{"formula": "Sc2Pd5Au5", "sg": "C2/m", "xc": "HSE12s", "density of states within about 0.4 eV of the Fermi level [states/eV per atom]": 0.248}
{"formula": "(010) SrMg5In2 surface", "sg": "Immm", "case": "13.0 Å film", "xc": "HSE", "computed band gap [eV]": 0.00}
{"formula": "Ta2Mo2CN", "sg": "P-3m1", "case": "B_C defect, 1 in 4", "xc": "AM05", "remark": "doubtful: it includes the strain energy of another functional's geometry", "substitution energy [eV]": 0.37}
{"formula": "MnIrPtGa", "sg": "I-4m2", "case": "Au_Ir defect, 1 in 8", "xc": "r²SCAN", "substitution energy [eV]": 0.84}
{"formula": "La2Pt3AgSi4", "sg": "P-4m2", "case": "Ge_Si defect (site 1 of 3), 25% Ge", "xc": "rVV10", "density of states within about 0.4 eV of the Fermi level [states/eV per atom]": 0.484}
{"formula": "Heusler Co2MnGa", "sg": "Fm-3m", "case": "W_Ga defect, 1 in 8", "xc": "r²SCAN", "lattice constant a [Å]": 5.708, "mean distance from the doped site to its 8 nearest neighbours [Å]": 2.446, "change in volume per atom [%]": 1.623}
{"formula": "PtTe5", "sg": "P2/m", "case": "(100) surface, 10.2 Å film", "xc": "rVV10", "work function [eV]": 4.84}
{"formula": "WMo2Se4Te2", "sg": "Cm", "case": "free-standing 2D crystal, 2 layers", "xc": "r²SCAN", "remark": "doubtful", "ionization potential [eV]": 5.58}
{"formula": "VSe2H", "case": "free-standing 2D crystal", "xc": "r²SCAN", "ionization potential [eV]": 6.11}
{"formula": "Sn2SSe3", "sg": "R-3m", "case": "free-standing 2D crystal, 1 layer", "xc": "HSE06+D3", "cleavage energy [J/m2]": 0.20}
{"formula": "Ba2V3O9", "sg": "P21", "case": "Ti_V defect (site 3 of 3), 1 in 6", "xc": "HISS", "computed widest gap near the Fermi level [eV]": 4.654, "computed gap between filled and empty levels [eV]": 4.654, "net spin moment of the cell [μB]": 1, "largest spin moment on one atom [μB]": 0.795}
{"formula": "AlGa2Si3P3", "sg": "Cm", "xc": "PET-OMat-S (machine-learned potential)", "formation energy [eV/atom]": -0.30}